First-principles data

InKLi2Cl6 in No. 148 by rSCAN => calculated min. direct gap 4.651 eV
KRbAg2O4 in Amm2, at 7.5 GPa by GGA-PBEsol => calculated min. direct gap 1.226 eV
AuZrGe2 in No. 129 by GGA-PBEsol => min. optical phonon freq. at Γ (imag. as negative) 30.02 1/cm
ScZrCoZn in P4mm, +4.5% shear strain between [001] and [100] by DFT-LDA => total magnetic moment per atom 0.00 μB per atom
VKCl6 in No. 216 by HSE12 => calculated min. direct gap 2.392 eV
HfSiGe2O8 in No. 47 by r²SCAN => density 6.734 g/cm³, mean NN distance 1.869 Å, a-axis lattice constant 2.906 Å, lattice constant b 6.376 Å, c-axis length 6.386 Å, average of the 6 shortest interatomic distances from the Si site 1.875 Å
Sn2Cs2Te5S in No. 1 by PET-OMat-S (machine-learned potential) => atomic volume 44.1 Å³ per atom
Sn3GeO8 in No. 115, at p = 2.5 GPa by HSE12s => calculated VBM–CBM gap 3.65 eV